Computed values

compound & symmetry & case & lab value & theory & result \\
\hline
V₆ReGa & Pm3̄, no. 200 & (201) face & - & DFT (r2SCAN) & surface energy 2.99 J/m2 \\
h-boron nitride & P6₃/mmc, no. 194 & Si incorporated on the N sublattice & - & r2SCAN+rVV10, against HSE06's band edges & defect's acceptor level, above the valence-band top 3.02 eV; defect's deepest level, from the nearer band edge 2.50 eV; peak of the defect's emission 1.94 eV; defect's classical barrier to capture 1.67 eV \\
CdBeSe2 & Pna21 & (010) surface & - & DFT (r2SCAN) & ionization energy 6.13 eV \\
alpha-Al2O3 & R-3c & - & formation enthalpy -1669.8 kJ/mol (α, 298 K) & rev-vdW-DF2 & formation energy -3.22 eV/atom \\